DFT results

Q: What does DFT (r2SCAN) give for CaCoRuGe2 (space group F222) (I-4m2 order)?
A: The density of electronic states g(E) within roughly 0.4 eV on either side of the Fermi level is 0.516 states/eV per atom.

Q: What does optB86b-vdW give for CsCuCoS2 (space group I-4m2) (+1.5% uniaxial strain along [001])?
A: The density of electronic states g(E) within roughly 0.2 eV on either side of the Fermi level is 0.822 states/eV per atom, the spin polarization near the Fermi level is -49.47 % and the maximum local spin moment is 1.866 μ_B.

Q: What does DFT (r2SCAN) give for rhombohedral Al6MoO12 (space group R-3) (remark: doubtful)?
A: The harmonic mean of the directional hole effective masses is 1.018 m₀.

Task: estimate the DFT (PBEsol) result for monoclinic Li2CdTe2 (space group P2_1/m) (at p = 0.5 GPa).
Answer: harmonic mean of the directional hole effective masses 0.339 m₀

Q: What does SCAN+rVV10 give for Sr6TeS4Se (space group C2/m) (at 1.5 GPa) (remark: doubtful)?
A: The electron effective mass is 0.40 m₀.

Task: estimate the DFT (r2SCAN) result for trigonal MgHg3Se2Te2 (space group P3m1).
Answer: volumetric mass density 6.711 g/cm3, mean nearest-neighbour distance 2.725 angstrom, a 4.496 angstrom, unit-cell edge length c 14.69 angstrom and ⟨d_NN⟩ (Hg site, 4-fold coordination) 2.749 angstrom

Q: What does HSE06+BSE give for monoclinic ZnMoO4 (space group C2/c)?
A: The binding energy E_bind of the lowest momentum-direct exciton is 0.856 eV, the lowest bright exciton energy is 3.639 eV and the refractive index at λ = 589 nm from the Bethe–Salpeter equation is 2.373.

Task: estimate the hybrid DFT (HSE06) result for Cd6ZnS2Se5 (space group R3m).
Answer: theoretical min. direct gap 1.614 eV

Q: What does PET-OMAD-S (machine-learned potential) give for orthorhombic Sc2AlN3 (space group Cmc2_1)?
A: The volume is 12.1 Å³/atom.

Task: estimate the DFT (r2SCAN) result for rhombohedral PtS2 (space group R-3m) (at p = 4 GPa).
Answer: theoretical bandgap energy 1.14 eV
In experiments on PtS2 (P-3m1) at ambient pressure, the band gap is 0.95 eV.

Q: What does SCAN give for Y2VAsO8 (space group I-4)?
A: The strong optical absorption onset E_onset at 10 μm⁻¹ is 3.599 eV, the reflectance (589 nm) is 14.25 %, the real refractive index (589 nm) is 2.213, the k (589 nm) is 0.000, the real refractive index (193 nm) is 2.239 and the k (193 nm) is 0.719.

Task: estimate the r2SCAN+rVV10 result for cubic RuPtPdCu (space group F-43m) (lattice fixed to that of FePtPdCu).
Answer: net spin moment 0.70 μB/atom